Calculations on TiRh2Be (Fm-3m) with r2SCAN yield a magnetization M of 0.00 μ_B/atom.
Calculations on CsCrBr2Cl (Cc) with r2SCAN+rVV10 yield a magnetization M of 0.00 μ_B/atom.
Calculations on VF3 (P42/mnm) with r2SCAN yield a magnetization M of 0.00 μ_B/atom.
With r2SCAN, we obtain for VIrPt2 (Cmcm) a magnetization M of 0.13 μ_B/atom.
Calculations on LaRu2Zn3 (P6/mmm) with r2SCAN yield a magnetization M of 0.00 μ_B/atom.
Calculations on IrOF4 (I4/m) with r2SCAN+rVV10 yield a magnetization M of 0.00 μ_B/atom.
Calculations on Li2CrSe2 (I-42d) with r2SCAN+rVV10 yield a magnetization M of 0.80 μ_B/atom.
With r2SCAN+rVV10, we obtain for RaCuSi2O6 (P4/mmm) a magnetization M of 0.00 μ_B/atom.
Calculations on ZrO2 (Pmma) with PBE yield a magnetization M of 0.00 μ_B/atom.
Calculations on Ta3Ir (Pm-3n) with r2SCAN yield a magnetization M of 0.00 μ_B/atom.
Calculations on TaNbW2Co3 (P6/mmm) with r2SCAN yield a magnetization M of 0.00 μ_B/atom.
With r2SCAN, we obtain for CeRu2B2C (I4/mmm) a magnetization M of 0.01 μ_B/atom.
Calculations on K2CrVCl6 (I4/m) with r2SCAN+U yield a magnetization M of 0.00 μ_B/atom.
With r2SCAN, we obtain for Sn(SeO3)2 (Pa-3) a magnetization M of 0.00 μ_B/atom.
With PBE, we obtain for Al(OH)F2 (Pnma) a magnetization M of 0.00 μ_B/atom.
With r2SCAN+rVV10, we obtain for ThIrC6 (P6/mmm) a magnetization M of 0.00 μ_B/atom.
With r2SCAN, we obtain for Mn3Ni2Ga (Pmmm) a magnetization M of 1.72 μ_B/atom.
Calculations on Al2ZrTe6 (Pm) with r2SCAN+D4 yield a magnetization M of 0.00 μ_B/atom.
With r2SCAN, we obtain for Eu6Sn2CF (Fm-3m) a magnetization M of 4.11 μ_B/atom.
Calculations on Na3Al2Sn2Bi (Cmcm) with r2SCAN+rVV10 yield a magnetization M of 0.00 μ_B/atom.
Calculations on Tl3CrS4 (I-43m) with r2SCAN yield a magnetization M of 0.12 μ_B/atom.
With r2SCAN, we obtain for Tl2MnVCl6 (Fm-3m) a magnetization M of 0.00 μ_B/atom.
With PBE, we obtain for BaHfN2 (P4/nmm) a magnetization M of 0.00 μ_B/atom.
Calculations on BaSr4O5 (I4/mmm) with r2SCAN yield a magnetization M of 0.00 μ_B/atom.